Within ωB97M-V/SMD//B3LYP-D4 with no outer waters, [Ir(NH3)3(H2O)3]4+ (solvent: water) (spin-1/2 octahedral complex) is found to have a lowest Wiberg bond order from Ir to ammonia of 0.56, a highest Wiberg bond order from Ir to ammonia of 0.58, a min. Ir–O(aqua) Wiberg bond order (WBO) of 0.33 and a max. WBI(Ir–OH2) of 0.47.